{"compound": "Pd8InGa2", "space_group": "Immm", "method": "GGA-PBEsol", "density of states within about 0.4 eV of the Fermi energy [states/eV per atom]": 0.437, "Hill-averaged shear modulus G_H [GPa]": 54.01, "VRH Young's modulus [GPa]": 146.4, "Poisson's ratio (Hill)": 0.355, "polycrystalline longitudinal elastic wave velocity v_l [km/s]": 4.681, "v_t (polycrystal) [km/s]": 2.220}
{"compound": "NaMoCl6", "space_group": "R-3", "method": "r²SCAN", "density of states within about 0.4 eV of the Fermi energy [states/eV per atom]": 0.412, "degree of spin polarisation around E_F [%]": 98.97, "largest local magnetic moment (spin contribution) [μ_B]": 0.950}
{"compound": "V2TiGa2", "space_group": "P4/mbm", "method": "MVS", "density of states within about 0.4 eV of the Fermi energy [states/eV per atom]": 0.728}
{"compound": "WRuCu2Al6", "space_group": "Amm2", "system": "neutral Ru antisite on the Al site (Ru_Al) (site 3 of 6), 30-atom simulation cell", "method": "GGA-PBEsol", "density of states within about 0.4 eV of the Fermi energy [states/eV per atom]": 0.428}